monoclinic Sr₄IrZn₃(101) surface (space group Pm, monoclinic), slab: large by the study of adsorption in BEEF-vdW (on RPBE's structures) => BEEF-vdW uncertainty in the adsorption energy of H₂O 0.21 eV, BEEF-vdW uncertainty in the adsorption energy of NH₃ 0.16 eV, BEEF-vdW error estimate for the adsorption energy of H₂O relative to that of NH₃ 0.06 eV
tetragonal SrCu₂Ge₂(103) surface (space group I4/mmm, tetragonal), slab: large by the study of adsorption in BEEF-vdW (on RPBE's structures) => BEEF-vdW uncertainty in the adsorption energy of H₂O 0.17 eV, BEEF-vdW uncertainty in the adsorption energy of NH₃ 0.17 eV, BEEF-vdW error estimate for the adsorption energy of H₂O relative to that of NH₃ 0.01 eV